First-principles data

LaIrIn4 in Pmma, (001) surface, 7.4 Å film / PET-OMAD-S (machine-learned potential) / surface energy per unit area 0.8 J m⁻²
Cd4ZnSTe4(11-20) surface in R3m, no. 160, 8.9 Å thin film / DFT (LDA) (remark: doubtful: it includes the strain energy of another functional's geometry) / surface energy per unit area 0.4 J m⁻²
Ti2PtNi2(100) surface in P4/mbm, no. 127, 6.7 Å thin film / DFT-PBEsol / surface energy per unit area 2.5 J m⁻²
CaZnSi(11-20) surface in P63/mmc, no. 194, 6.3 Å thin film / r2SCAN+rVV10 / surface energy per unit area 1.4 J m⁻²
MgLa3Pt2AuIn2(010) surface in Amm2, no. 38, 13.2 Å thin film / DFT-HSE06 (remark: doubtful: it includes the strain energy of another functional's geometry) / surface energy per unit area 1.0 J m⁻²
NiGe(10-10) surface in P6/mmm, no. 191, 14.3 Å thin film / DFT-r2SCAN / surface energy per unit area 1.4 J m⁻²
Cs2CeI6(111) surface in Fm-3m, no. 225, 20.3 Å thin film / PBEsol+D3 (remark: doubtful: it includes the strain energy of another functional's geometry) / surface energy per unit area 0.2 J m⁻²
PbO2(001) surface in Pnma, no. 62, 8.5 Å thin film / AM05 (remark: doubtful: it includes the strain energy of another functional's geometry) / surface energy per unit area 0.9 J m⁻²
Ti4CoAl3(010) surface in Cm, no. 8, 6.0 Å thin film / r2SCAN+rVV10 (remark: doubtful: it includes the strain energy of another functional's geometry) / surface energy per unit area 2.1 J m⁻²
PdAl3(100) surface in Pnma, no. 62, 6.7 Å thin film / DFT (LDA) (remark: doubtful: it includes the strain energy of another functional's geometry) / surface energy per unit area 1.4 J m⁻²
GeSiO4 in Pc, (010) surface, 14.2 Å film / MACE-MPA-0 (machine-learned potential) / surface energy per unit area 1.4 J m⁻²
PbCd2STe2 in P3m1, (11-20) surface, 4.7 Å film / DFT-r2SCAN / surface energy per unit area 0.2 J m⁻²
Zr5In(010) surface in Cmmm, no. 65, 13.6 Å thin film / DFT-r2SCAN / surface energy per unit area 1.8 J m⁻²
Hf2Ni2Ga in P4/mbm, (101) surface, 11.8 Å film / SevenNet-0 (machine-learned potential) / surface energy per unit area 1.8 J m⁻²
Mg6AuBi2(10-10) surface in P-62m, no. 189, 6.6 Å thin film / HISS (remark: doubtful: it includes the strain energy of another functional's geometry) / surface energy per unit area 0.5 J m⁻²
Cd4HgS4Te(010) surface in Imm2, no. 44, 8.5 Å thin film / PET-OMat-S (machine-learned potential) / surface energy per unit area 0.2 J m⁻²